{"formula": "tetragonal ZnIr2Sc3 (101)", "sg": "P4/mmm", "case": "slab thickness = 12.1 Å", "xc": "r2SCAN+D3(BJ)-ATM", "γ_surf [J/m2]": 2.4}
{"formula": "orthorhombic NbHf3CN2 (010)", "sg": "Imm2", "case": "slab thickness = 9.0 Å", "xc": "HSE06", "remark": "doubtful: it includes the strain energy of another functional's geometry", "γ_surf [J/m2]": 1.6}
{"formula": "tetragonal AuCuLaGe2 (100)", "sg": "I-4m2", "case": "slab thickness = 8.5 Å", "xc": "r2SCAN", "γ_surf [J/m2]": 1.2}
{"formula": "tetragonal Cs2TeCl4Br2 (100)", "sg": "I4/mmm", "case": "slab thickness = 11.3 Å", "xc": "rev-vdW-DF2", "γ_surf [J/m2]": 0.2}